## Mn3Pd [P-6m2]
PET-OMat-S (machine-learned potential) results
elastic stiffness c44: 69.92 GPa
Hill-averaged Poisson ratio: -0.220
longitudinal wave velocity of the polycrystalline aggregate: 3.894 km s⁻¹
polycrystalline transverse sound velocity: 2.992 km s⁻¹
Debye temperature derived from elastic moduli: 412.8 K

## body-centered cubic vanadium metal
r2SCAN results
elastic stiffness c44: 17.65 GPa
Hill-averaged Poisson ratio: 0.427
longitudinal wave velocity of the polycrystalline aggregate: 6.123 km s⁻¹
polycrystalline transverse sound velocity: 2.189 km s⁻¹
Debye temperature derived from elastic moduli: 312.6 K
experiment: C44 43.4 GPa (bcc, 298 K), Poisson's ratio 0.35 (bcc, 298 K), longitudinal speed of sound 6 km/s (bcc), transverse speed of sound 2775 m/s (polycrystal), Debye temperature 380 K (calorimetric, low-temperature limit)